Calculated properties

## BaPb3Cu4Te8 (space group I4mm)
DFT (PBEsol) results
mean density of states in a window of roughly ±0.4 eV centred on EF: 0.215 states/eV per atom